Computed values

According to revTPSS, KMo2AgC2 [P-6m2] (+1.5% uniaxial strain along [0001]) has a N(E) within ~0.2 eV of E$_F$ of 0.619 states/eV per atom.
According to DFT-PBE, orthorhombic Cd$_3$CTe [Pmmm] has a N(E) within ~0.2 eV of E$_F$ of 0.236 states/eV per atom.